First-principles data

| compound | space group | case | method | remark | result |
|---|---|---|---|---|---|
| gaseous Si(OtBu)⁻ | - | triplet, anion of: (tert-butoxo)silicon | ωB97M-V//ωB97X-D3(BJ) | the singlet is spin-contaminated, so the true gap is probably about twice this | ΔE(triplet → singlet) excluding zero-point energy 0.20 eV |
| amorphous SiO2 with 4.1 OH per nm², carrying the product of Ru(chd)(CO)3 → Ru(chd)(CO)2* + CO | - | reaction Ru(chd)(CO)2* + H2 → RuH(CO)2(chd·H)*, 1.45 nm² supercell, gas pressure 10 Pa | transition-state theory on ωB97M-V//r2SCAN+rVV10 | not checked against measurements; one patch of a glass that a learned potential made; the precursor's own reaction is doubtful; the slab has a lower form; with estimated vibrations | log10 of the surface reaction rate constant relative to the adsorbed state, k in s⁻¹, T = 250 °C -7.1 |
| the gas-phase dissociation MoF5(NHMe)⁺ → MoF5⁺ + NHMe | - | - | ωB97M-V//ωB97X-D3(BJ) | not checked against measurements; the ion is at best metastable | reaction energy for dissociation at 0 K 2.50 eV |
| AlH(CH3)2Cl* → Al(CH3)2Cl* + H* on the Al-terminated RuAl(100) surface | - | - | r2SCAN+rVV10//rev-vdW-DF2 | the same calculation in rev-vdW-DF2 missed its lab check | barrier height from the adsorbed reactant to the transition state 0.82 eV |
| monoclinic hafnium oxide | - | V_O–C_O complex, charge -1, spin 1/2, on the O site with 4 Hf at a mean 2.20 Å and the O site with 3 Hf at a mean 2.08 Å, about C1 symmetry, nucleus: Hf with 6 O at 2.03 to 2.24 Å, with the most spin | PBEsol on HSE06 geometries | hardly checked against measurements for such a metal; the orbital term is left out, and may be large; the isotropic part lacks core polarization | A_iso(¹⁷⁷Hf) 219 MHz; ¹⁷⁷Hf anisotropic hyperfine parameter b (A∥ = a + 2b) 14.1 MHz |
| splitting of Al(C2H5)3Br* into Al(C2H5)2Br* and C2H5* on Al-terminated γ-TiAl(110) | - | - | harmonic transition-state theory on optB88-vdW//rev-vdW-DF2 | the same calculation in rev-vdW-DF2 missed its lab check on barriers; only an estimate, as no saddle converged; further bonds break past the saddle | decadic logarithm of the forward rate coefficient in s⁻¹ at 200 °C 8.2; decadic logarithm of the forward rate coefficient in s⁻¹ at 300 °C 9.1; decadic logarithm of the forward rate coefficient in s⁻¹ at 400 °C 9.6; 300 °C reverse rate constant per site at unit coverages, log10(k/s⁻¹) 6.3 |
| an N dangling bond (backed by three Ga) with added H near the interface of SiO2 on GaN(1-100) | - | 0.9 Å into the GaN from interface 2 | DFT-HSE06 | one site in one model; a lower structure may be missing; not checked against measurements | H binding energy at fixed charge state q = 0 (free-atom reference, positive = bound) 5.00 eV; energy released on binding a free H atom when EF lies at the top of the GaN valence band 5.00 eV; energy released on binding a free H atom with the Fermi level in the middle of the GaN band gap 4.86 eV; Eb vs. free H atom (EF = Ec of GaN, > 0 if bound) 3.25 eV |
| amorphous InGaZnO4 (cooled at 270 K/ps) | - | O atom (bonded to 3 In and 1 Ga; 2.80 Å from the defect) at an O vacancy holding two H (charge 0; as two H on metals; the missing O was bonded to 1 In, 1 Ga and 2 Zn; nearest metals Ga at 1.8 Å, Zn at 2.0 Å, In at 2.2 Å, Zn at 2.3 Å and In at 3.6 Å) | HSE06 on r2SCAN geometries | such values missed their lab check; a learned potential made the glass | C_Q(¹⁷O) 2.50 MHz |
| dissociation step *CH2NC → *CH2 + *CN on the (111) facet of NiSi terminated by both Ni and Si | - | - | optB88-vdW//rev-vdW-DF2 | the same calculation in rev-vdW-DF2 missed its lab check; the surface itself rearranges | barrier height from the adsorbed reactant to the transition state 1.44 eV |
| rutile TiO2 with 1 Al for Ti and 1 F for O in 8 formula units | - | lowest arrangement found, (001) film at 0% biaxial strain, space group Cm, the ideal rutile cell's axes a ≤ b, single domain at 0 K and fixed strain | DFT (LDA) | the same calculation in r2SCAN+rVV10 missed its lab check; undoped rutile TiO2 comes out much too soft | lowest principal static dielectric constant 69.2; middle eigenvalue of the static dielectric tensor 93.9; highest principal value of the static permittivity tensor 121 |
| Cl-covered Si(001)-2×1 | - | band of the Si-Cl stretch of Cl bonded to Si (mixed with the Si-Si stretch of Si bonded to three Cl and Si; one mode per cell) at the reacting site after the step SiCl2(g) + Cl* → SiCl3* (at a surface Si atom), 2.4 nm² cell | rev-vdW-DF2 | not checked against measurements; the product may have lower forms | IIR per cell (E ⊥ surface) 2.9 km/mol |
| 4H-SiC | P63mc | N on C's site next to interstitial N, 4H polytype, charge 0, on the C site with 4 Si at 1.88 to 1.90 Å, atom: N with 1 N at 1.41 Å and 2 Si at 1.71 Å, part of the defect | DFT-r2SCAN | - | ground-state Bader charge of N -1.56 e |
| NiCp2 adsorbed on bare TiN(100) | - | coverage 0.86 per nm², reacted: split into NiC5H5 (on N) and C5H5 (on Ti), 5 Ni-C bonds opened | r2SCAN+rVV10 | this method missed its lab check; other products may be lower | reactive adsorption energy E_ads vs. gas-phase adsorbate (more negative = stronger binding) -2.32 eV |
| SiCl3OCH3(ads) → CH3O(ads) + SiCl3(ads) on NbSi2(10-12) with Si termination | - | - | optB88-vdW//rev-vdW-DF2 | the same calculation in rev-vdW-DF2 missed its lab check; DFT didn't follow the whole path | barrier height from the adsorbed reactant to the transition state 0.47 eV; transition-state energy relative to the gas-phase reactant -0.16 eV |
| F_i defect in amorphous In-Ga-Zn oxide, cation ratio In:Ga:Zn = 1:1:2 | - | site of a three-coordinate fluoride anion at charge -1, F bound to two Zn atoms at 2.00 and 2.14 Å and one Ga at 2.10 Å, Fermi energy at the conduction band edge, with respect to ½F2 | DD-PBE0 | a learned potential made the glass; not checked against measurements; one site in one model; includes a lasting rearrangement of the glass | formation energy in charge state -1 -3.27 eV |
| gas-phase dissociative electron attachment e⁻ + SnH2(OMe) → SnH2 + OCH3⁻ | - | - | PBE0-D3(BJ)//ωB97X-D3(BJ) | not checked against measurements | thermochemical reaction threshold ΔE(0 K) 0.72 eV |
| hydrogenated amorphous silicon carbon nitride (SiCN:H) with 39 at.% H (model composition Si36N22C28H54) | - | reaction Si-CH3 + H2 → Si-H + CH4 of one molecule with one Si-CH3 bond, one representative bond, d(Si–C) = 1.87 Å, attacked Si bound to 1 H + 3 C, leaving C to 3 H + 1 Si, angles to the bond at C = 105°, 113°, 114° | r2SCAN+rVV10 | barely checked against measurements; the glass is a bond-switching model; other bonds change too; probably about 0.2 eV too low, to judge by coupled cluster on molecules | TS energy (relative to the isolated molecule and bare glass) 2.70 eV; Ea (from the molecule's lowest state next to the bond) 2.83 eV |
| Mo(110), with half a layer of O in threefold hollows (2×1) | - | Ga atom (in C4H10Ga; bonded to 2 C, and to 2 O of the surface) of reacted GaEt3 (split into C4H10Ga (on O) and C2H5 (on Mo)), coverage 0.89 per nm² | r2SCAN ΔSCF on r2SCAN+rVV10 geometries | its lab check passed, but had no case like this; its calibration, in a metal, may not carry over; other products may be lower | Ga 2p3/2 core-level binding energy relative to EF (calibrated against one experimental peak) 1117.32 eV |
| gas-phase abstraction Ru(chd)(CO)3 + OH → Ru(cyclo[CH2CHCHCHCHCH])(CO)3 + H2O | - | chd: 1,3-cyclohexadiene | ωB97X-D3(BJ) | - | change in entropy from reactants to products at 298 K and 1 bar 26.8 J/(mol K); zero-point energy difference (products minus reactants) -3.8 kJ mol⁻¹ |
| In2O3 with an amorphous structure | - | In atom (bonded to 4 O; to 5 O without the defect; 2.92 Å from the defect) at interstitial H (charge -1; as H on metal; nearest metals In at 1.9 Å, In at 2.0 Å, In at 2.9 Å, In at 3.1 Å and In at 3.1 Å) | LAK on r2SCAN geometries | such values missed their lab check, which had only other elements; a learned potential made the glass; usually not the lowest form at this charge; the sign means little, as η is near 1 | C_Q (e²qQ/h) of ¹¹⁵In -111 MHz |
| cubic tantalum carbide (TaC) | Fm-3m, #225 | V_C–H complex, H coordinated by 6 Ta, vacancy formation energy included, H referenced to H2 gas and removed C to elemental C | r2SCAN+rVV10 on rescaled r2SCAN geometries | not checked against measurements | dissolution energy neglecting zero-point vibrations 0.72 eV; dissolution energy with r2SCAN zero-point correction 0.69 eV |
| a-Al2O3 (7.2 OH/nm²) | - | reaction O-H* + Ru(EtCp)2 → O-Ru(EtCp)* + EtCpH (Ru(EtCp)2 = bis(ethylcyclopentadienyl)ruthenium) at a full inhibitor layer of ethanol (bound by EtOH + OH* → C2H5O* + H2O; 5.4 per nm²), less one molecule per cell,, 1.11 nm² supercell, gas pressure 10 Pa | transition-state theory on HSE06-D3(BJ)//r2SCAN+rVV10 | not checked against measurements; no saddle was found; one patch of a glass that a learned potential made; the products lie above the transition state; the slab has a lower form; with estimated vibrations | log10(net TOF / s⁻¹) at 150 °C, without competing reactions -24.2; log10(net TOF / s⁻¹) at 250 °C, without competing reactions -20.0; log10(net TOF / s⁻¹) at 350 °C, without competing reactions -17.2 |
| Si3N4(0001) (β phase) covered by NH2 at 6.0 per nm² and NH at 6.0 per nm² | - | etch step (*N)2SiF2 + NH3(g) → (*N)SiF2(NH2) + *NH (NH3 breaking the Si-N back bond; once the site has reacted with 1 HF; the site also has a dative bond to *NH2), 1.50 nm² surface cell | r2SCAN+rVV10 | not checked against measurements | adsorption energy before reaction (negative if bound) -0.44 eV |
| trigonal Ni2Al3 | P-3m1, #164 | Al randomly substituted for Ni, 12.0 defects per 100 lattice sites, i.e. 30% of the Ni sublattice | LDA on PBEsol geometries | many defects may have changed form on relaxing | Fermi-level DOS per atom 0.33 states/(eV atom) |